With DFT (r2SCAN), we obtain for ScNbSi2 (P2/c, #13) a magnitude of e²qQ/h at the Nb site of 17.2 MHz and a highest pure quadrupole resonance frequency of niobium of 2.85 MHz.

Calculations on LaZrSb (P4/nmm, #129) with r2SCAN+rVV10 yield a magnitude of e²qQ/h at the Zr site of 9.09 MHz, a highest pure quadrupole resonance frequency of zirconium of 2.73 MHz, an antimony electric field gradient (V_zz) of 1.26 ×10²¹ V/m², an asymmetry parameter η of the Sb EFG tensor of 0.00, a magnitude of e²qQ/h at the Sb site of 16.5 MHz and a highest pure quadrupole resonance frequency of antimony of 4.95 MHz.

With r2SCAN+rVV10, we obtain for YPSe3S (P-1) a magnitude of e²qQ/h at the S site of 29.4 MHz and a highest pure quadrupole resonance frequency of sulfur of 14.7 MHz.

Calculations on Na2Cr2AsS6 (C2/m, #12) with DFT (r2SCAN) yield a magnitude of e²qQ/h at the Cr site of 3.77 MHz, a highest pure quadrupole resonance frequency of chromium of 1.91 MHz, an arsenic electric field gradient (V_zz) of -2.50 ×10²¹ V/m², an asymmetry parameter η of the As EFG tensor of 0.27, a magnitude of e²qQ/h at the As site of 18.8 MHz and a highest pure quadrupole resonance frequency of arsenic of 9.50 MHz.

With r2SCAN+rVV10, we obtain for LiSrSeCl (R-3m, #166) a magnitude of e²qQ/h at the Sr site of 17.3 MHz, a highest pure quadrupole resonance frequency of strontium of 2.88 MHz, a selenium electric field gradient (V_zz) of -1.66 ×10²¹ V/m², an asymmetry parameter η of the Se EFG tensor of 0.00, a chlorine electric field gradient (V_zz) of -0.80 ×10²¹ V/m² and an asymmetry parameter η of the Cl EFG tensor of 0.00.

With r2SCAN+rVV10, we obtain for C5H5BrClN (Pca21, #29) a magnitude of e²qQ/h at the Br site of 604 MHz, a highest pure quadrupole resonance frequency of bromine of 303 MHz, a chlorine electric field gradient (V_zz) of 3.15 ×10²¹ V/m², an asymmetry parameter η of the Cl EFG tensor of 0.87, a magnitude of e²qQ/h at the Cl site of 6.22 MHz and a highest pure quadrupole resonance frequency of chlorine of 3.48 MHz.

Calculations on BaCu2Si2 (Cmcm, #63) with DFT (r2SCAN) yield a magnitude of e²qQ/h at the Cu site of 15.6 MHz, a highest pure quadrupole resonance frequency of copper of 7.90 MHz, a silicon electric field gradient (V_zz) of -2.12 ×10²¹ V/m² and an asymmetry parameter η of the Si EFG tensor of 0.82.

With DFT (r2SCAN), we obtain for Mn2PtGe (P4/mmm, #123) a magnitude of e²qQ/h at the Ge site of 30.5 MHz and a highest pure quadrupole resonance frequency of germanium of 5.08 MHz.

Calculations on Rb2TcI5Br (I4mm, #107) with r2SCAN+rVV10 yield a magnitude of e²qQ/h at the Tc site of 4.49 MHz, a highest pure quadrupole resonance frequency of technetium of 0.748 MHz, a bromine electric field gradient (V_zz) of 30.0 ×10²¹ V/m², an asymmetry parameter η of the Br EFG tensor of 0.00, a magnitude of e²qQ/h at the Br site of 224 MHz and a highest pure quadrupole resonance frequency of bromine of 112 MHz.

Calculations on LaPd4S2 (P42/mnm) with DFT (r2SCAN) yield a magnitude of e²qQ/h at the S site of 15.3 MHz and a highest pure quadrupole resonance frequency of sulfur of 7.65 MHz.

Calculations on Sc2Ru3Al (Cmmm) with DFT (r2SCAN) yield a magnitude of e²qQ/h at the Al site of 2.27 MHz and a highest pure quadrupole resonance frequency of aluminum of 0.678 MHz.

Calculations on CaPdPb (Pnma, #62) with DFT (r2SCAN) yield a magnitude of e²qQ/h at the Pd site of 109 MHz, a highest pure quadrupole resonance frequency of palladium of 32.1 MHz, a lead electric field gradient (V_zz) of 32.6 ×10²¹ V/m² and an asymmetry parameter η of the Pb EFG tensor of 0.30.

Calculations on Ca2ScRh4As3 (P-4m2, #115) with DFT (r2SCAN) yield a magnitude of e²qQ/h at the Sc site of 8.27 MHz and a highest pure quadrupole resonance frequency of scandium of 1.77 MHz.

Calculations on SrZnP14 (Pnma, #62) with DFT (r2SCAN) yield a magnitude of e²qQ/h at the Zn site of 8.34 MHz and a highest pure quadrupole resonance frequency of zinc of 2.50 MHz.

With r2SCAN+U, we obtain for La2MnSnO6 (R-3, #148) a magnitude of e²qQ/h at the O site of 2.84 MHz and a highest pure quadrupole resonance frequency of oxygen of 0.816 MHz.

Calculations on SrMgSi2P4 (I-4, #82) with DFT (r2SCAN) yield a magnitude of e²qQ/h at the Mg site of 11.8 MHz, a highest pure quadrupole resonance frequency of magnesium of 3.54 MHz, a phosphorus electric field gradient (V_zz) of -6.99 ×10²¹ V/m² and an asymmetry parameter η of the P EFG tensor of 0.66.